DFT results

Crystal, Space group, Case, Theory, Remark, Result
α-stannous oxide, -, Ag at an interstitial site, HSE06 + a hydrogenic model with r2SCAN's band mass, an unsure finite-size correction; a lower state may be missing; less sure for a partly filled d or f shell; this method missed its lab check, transition level above valence band (+1/0) 0.33 eV; transition level below conduction band (+1/0) 0.01 eV
arsenic(III) selenide (As2Se3), C2/m, Cu at an interstitial site, DD-RSH-CAM, a lower state may be missing; less sure for a partly filled d or f shell; this method missed its lab check, transition level above valence band (+1/-1) 0.74 eV; transition level below conduction band (+1/-1) 0.19 eV